DFT results

Crystal, System, Functional, Remark, Result
the reaction Ru(C2H5)Cp(CO)2* + O* → Ru(C2H5)Cp(CO)* + CO2* on Ru(10-11), -, r²SCAN+rVV10//rev-vdW-DF2, this method puts whole depositions too far uphill; a bond is so stretched that an adsorbate may be little more than its pieces, reaction energy (each species adsorbed separately) -0.07 eV
amorphous GeS2, "reaction Ge-S + HCl → Ge-Cl + H-S of one molecule with one Ge-S bond, at one 2.15 Å bond picked for a low transition state, with the attacked Ge bonded to 3 S, and the leaving S to 2 Ge at an angle of 105° to the bond", r²SCAN on r²SCAN+rVV10 geometries, the same calculation in r2SCAN+rVV10 missed its lab check on reaction energies; a learned potential made the glass; other bonds change too; the molecule splits at another bond first; includes a settling of the glass itself, "reaction energy (from the free gas and the empty glass, negative if favourable) -0.98 eV"
reaction Co(CO)2* → Co(CO)* + CO* on Al/Co-terminated CoAl(110) precovered with 5.5 AlCl per nm², 0.91 nm² of surface per periodic cell, rev-vdW-DF2, "this method puts whole depositions too far uphill; the layer rearranges into a higher form than its reference, and a lower one may exist", reaction energy (each species adsorbed separately) -0.31 eV
β-Si3N4(0001) with 6.0 NH2 and 6.0 NH per nm², "etch step (*N)2SiF2 + HF(g) → (*N)SiF3 + *NH (HF breaking the Si-N back bond; once the site has reacted with 1 HF; the site also has a dative bond to *NH2), 1.50 nm² cell", ωB97M-V//r²SCAN+rVV10, not checked against measurements; other bonds change too, "reaction energy (from the separated reactants to the product, at the best site found) -1.59 eV"
clean AlN(10-10), "etch step *Al + *NH2 + HCl(g) → *Al-Cl + NH3(g) (HCl turning NH2 into NH3; once the site has reacted with 2 HCl), computational cell spanning 0.93 nm² in the surface plane", RPBE//r²SCAN+rVV10, not checked against measurements, reaction energy (from the separated reactants to the separated products) 0.34 eV
decomposition of chemisorbed or physisorbed TiI2 to surface-bound TiI and I on Si/Ti-terminated Ti5Si3(0001), -, rev-vdW-DF2, this method puts whole depositions too far uphill; the program warned about an electronic state, reaction energy (each species adsorbed separately) -0.55 eV
the reaction CH3CCHC* → CH2CCHC* + H* on Rh(100), -, rev-vdW-DF2, not checked against measurements, reaction energy (each species adsorbed separately) -0.20 eV
the reaction Pt(acac)2* + O* → Pt(acac)* + CH3C(O)2CHC(CH3)O* on Pt(111), acac: acetylacetonate, optB88-vdW//rev-vdW-DF2, this method puts whole depositions too far uphill, reaction energy (each species adsorbed separately) 0.79 eV
hydrogen-passivated silicon (111) surface outside the reaction site, "reaction I* + H* → HI(g) (recombinative desorption) at two neighbouring top atoms (Ge-I and Ge-H), cell cross-section 1.15 nm² parallel to the surface", RPBE//r²SCAN+rVV10, not checked against measurements, reaction energy (to the separated products) 2.22 eV
otherwise clean GaP(110) surface, "reaction H* + H* → H2(g) (recombinative desorption) at two top atoms that face each other across a trough (Ga-H and P-H), calculated in a cell of 1.25 square nanometers", rev-vdW-DF2//r²SCAN+rVV10, not checked against measurements; a state may be no true minimum, "reaction energy (to the adsorbed products, before desorption) -0.04 eV; desorption energy of the gaseous product 0.08 eV"
the reaction MoBr2* + H* → MoBr* + HBr* on Si-terminated hexagonal MoSi2(10-11), -, optB88-vdW//rev-vdW-DF2, this method puts whole depositions too far uphill, reaction energy (each species adsorbed separately) 1.24 eV
the reaction SiH4* → SiH3* + H* on Ni/Si-terminated NiSi(111) precovered with 1.9 dmap per nm², "1.54 nm² cell, dmap: 1-dimethylamino-2-propoxide", optB88-vdW//rev-vdW-DF2, not checked against measurements; an adsorbed state may be short-lived; the layer rearranges into a lower form than its reference; the layer has a lower arrangement that the search missed, reaction energy (each species adsorbed separately) -1.12 eV
"CHC* → C2* + H* step on the (001) face of Al/Cu-terminated η2-CuAl, indexed with b < c < a", -, r²SCAN+rVV10//rev-vdW-DF2, not checked against measurements, reaction energy (each species adsorbed separately) 0.19 eV
decomposition of chemisorbed or physisorbed CH2C(CH)NCCHN to surface-bound CH2C(C)NCCHN and H on Co/Si-terminated CoSi2(110), -, rev-vdW-DF2, not checked against measurements, reaction energy (each species adsorbed separately) 0.96 eV
hexagonal La2O3(0001) hydroxylated to 10.0 OH/nm², "reaction OH* + HCOOH → O2CH* + H2O (surface group's replacement), cell cross-section 1.20 nm² parallel to the surface", HSE06-D3(BJ)//r²SCAN+rVV10, not checked against measurements, "reaction energy (from the separated reactants to the separated products, at the best site found) -1.01 eV"
hydroxyl-covered β-Ga2O3(010) surface bearing 5.8 terminal and 5.8 bridging OH groups nm⁻², "reaction O-GaEt2* + O3 → O-GaEt(CH2CH2-OOOH)* (oxidant's insertion; following O-H* + GaEt3 → O-GaEt2* + C2H6; the grafted Ga is bonded to one O and one OH of the surface), cell cross-section 1.37 nm² parallel to the surface", rev-vdW-DF2//r²SCAN+rVV10, not checked against measurements, "reaction energy (from the separated reactants to the product) -1.92 eV; reaction energy (from the separated reactants to the product, at the best site found) -2.45 eV"
reaction (Cp)* → cyclo[CCHCHCHCH]* + H* on Ni-terminated δ-Ni2Si(100) (axes b < a < c) precovered with 15.3 Si per nm², 1.05 nm² of surface per periodic cell, RPBE//rev-vdW-DF2, not checked against measurements; the surface itself rearranges, reaction energy (each species adsorbed separately) -0.18 eV
hydrogen-passivated Ge(100)-2×1 surface with one hydrogen atom on each dimer atom, "etch step (*Ge)GeH3 + *Ge-H → *Ge + *Ge + GeH4(g) (GeH4 leaving, with a neighbour's H; once the site has reacted with 2 H2), computational cell spanning 1.28 nm² in the surface plane", r²SCAN+rVV10, this method missed its lab check on desorption; may include the relief of strain in an etched pit, reaction energy (to the separated products) 1.38 eV; desorption energy of the gaseous product 0.27 eV
"bond-breaking step HCHO* → CH2* + O* on iodine-precovered molybdenum (110), 6.2 I nm⁻²", 1.12 nm² of surface per periodic cell, rev-vdW-DF2, not checked against measurements, reaction energy (each species adsorbed separately) -1.74 eV
SiH2(CH3)2* → SiH(CH3)2* + H* on W(110), -, optB88-vdW//rev-vdW-DF2, not checked against measurements, reaction energy (each species adsorbed separately) -0.23 eV
reaction TaH3(NH3)Cp2* → TaH3Cp2* + NH3* on N-terminated ε-TaN(10-11), -, RPBE//rev-vdW-DF2, "this method puts whole depositions too far uphill; an adsorbate's ring lies on the surface, and has nearly left its metal", reaction energy (each species adsorbed separately) -1.73 eV
dissociation of Mo(cyclo[CCHCHCHCHCH])(C6H6)* into Mo(C6H6)* and cyclo[CCHCHCHCHCH]* on the Si-terminated Mo5Si3(110) surface, -, rev-vdW-DF2, this method puts whole depositions too far uphill, reaction energy (each species adsorbed separately) -0.61 eV
reaction Al(N(CH3)2)2(iPr-amd)* → Al(N(CH3)2)(iPr-amd)* + N(CH3)2* on Al-terminated NiAl(100), "iPr-amd: N,N'-diisopropylacetamidinate", rev-vdW-DF2, this method puts whole depositions too far uphill, reaction energy (each species adsorbed separately) -0.57 eV
otherwise clean GaN(10-10), "reaction Al(CH3)2* + H* → AlCH3* + CH4(g) (elimination from an adsorbed fragment; the group's CH3 leaves with the other site's H) at two bonded surface atoms (Ga-H and N-Al(CH3)2), 1.32 nm² cell", RPBE//r²SCAN+rVV10, not checked against measurements; the initial surface has a lower form; the surface rearranged as it relaxed, "reaction energy (to the separated products) 0.30 eV; reaction energy (to the adsorbed products, before desorption) 0.45 eV"
a-InGaZnO4, "reaction Zn-O + CH3OH → Zn-OCH3 + H-O of one molecule with one Zn-O bond, one reaction site selected for a low transition state, bond length 2.05 Å, 4 O on the attacked Zn, 2 Ga and 2 Zn on the leaving O, angles to that bond at O of 99°, 113° and 126°", r²SCAN+rVV10, this method missed its lab check on reaction energies; a learned potential made the glass; other bonds change too; the search is unsure in glasses with a metal; the molecule falls apart with no barrier, "reaction energy (from the free gas and the empty glass, negative if favourable) 0.55 eV"
"Mo2N(001) (β phase, bare surface)", "etch step Cl2(g) → 2 Cl (each on 2 Mo) (Cl2 breaking its Cl-Cl bond), simulation cell with a 1.44 nm² cross-section parallel to the surface", r²SCAN+rVV10, "not checked against measurements; r2SCAN+rVV10's magnetism here may be an artefact; the surface is metastable, as it has a lower form", reaction energy (from the separated reactants to the product) -6.00 eV
amorphous sp²-bonded BN, "reaction B-N + H2S → B-SH + H-N of one molecule with one B-N bond, at one 1.51 Å bond picked as typical, with the attacked B bonded to 3 N, and the leaving N to 3 B at angles of 102° and 125° to the bond", rev-vdW-DF2 on r²SCAN+rVV10 geometries, the same calculation in r2SCAN+rVV10 missed its lab check on reaction energies; the glass is a bond-switching model; other bonds change too, "reaction energy (from the free gas and the empty glass, negative if favourable) 0.92 eV"
reaction HCl* → Cl* + H* on Si-terminated PtSi(011) (axes b < a < c) precovered with 6.3 Cl per nm², 1.58 nm² of surface per periodic cell, r²SCAN+rVV10//rev-vdW-DF2, "not checked against measurements; the layer rearranges into a higher form than its reference, and a lower one may exist; the surface itself rearranges", reaction energy (each species adsorbed separately) -0.09 eV
reaction IrO(Cp)* → IrO* + (Cp)* on Ir(100), -, optB88-vdW//rev-vdW-DF2, "this method puts whole depositions too far uphill; an adsorbate's ring lies on the surface, and has nearly left its metal", reaction energy (each species adsorbed separately) -1.33 eV
a-Al3O3N, "reaction Al-O + H2 → Al-H + H-O of one molecule with one Al-O bond, one typical 1.79 Å Al–O bond, bonded neighbours: 2 O and 2 N for the target Al, 3 Al for the outgoing O, whose back-bonds lie at 119° and 139° to the bond", rev-vdW-DF2 on r²SCAN+rVV10 geometries, the same calculation in r2SCAN+rVV10 missed its lab check on reaction energies; a learned potential made the glass; other bonds change too; the search is unsure in glasses with a metal; the attacked bond doesn't fully break, "reaction energy (from the free gas and the empty glass, negative if favourable) 2.18 eV"
"amorphous Si2N2O with 1.7 NH2, 3.4 OH and 3.4 NH per nm²", "etch step (*NH)2(*O)SiF + H2O(g) → (*NH)2SiF(OH) + *OH (H2O breaking the Si-O back bond), at the Si that starts bonded to F at 1.59, O at 1.64, N at 1.69 and N at 1.71 Å, whose 1.64 Å bond breaks, 1.18 nm² cell", RPBE//r²SCAN+rVV10, "not checked against measurements; its edge-sharing tetrahedra may be unusually reactive; one patch of a glass that a learned potential made; one site of one small amorphous model; the surface is metastable, as it has a lower form", reaction energy (from the separated reactants to the product) -0.16 eV
the reaction SiCl2N(CH3)2* → SiClN(CH3)2* + Cl* on Si-terminated HfSi(210) (axes b < c < a), -, RPBE//rev-vdW-DF2, not checked against measurements, reaction energy (each species adsorbed separately) -0.56 eV